Computed values

TaTiSi2, (010)-oriented slab, ~10 Å thick, indexed on the ordered crystal's axes | PBEsol | work function: 4.2 eV
wurtzite zinc sulphide, N-for-S substitution, 1 out of 18 | PBEsol+D3(BJ) (remark: doubtful: it includes the strain energy of another functional's geometry) | substitution energy: 2.6 eV